{"formula": "Al", "sg": "Fm-3m, #225", "case": "substitutional Fe on the Al site at the 1/2⟨110⟩ 60° dislocation, Burgers vector b = 1/2⟨110⟩, ξ = ⟨110⟩, glide on (111), linear defect density of 1 per 8.5 Å", "xc": "GGA-PBEsol", "bulk value of the shortest Fe bond length [angstrom]": 2.72, "q_Löwdin(Fe), bulk [e]": 0.48, "Hirshfeld magnetic moment of Fe in the bulk [Bohr magnetons]": 0.22}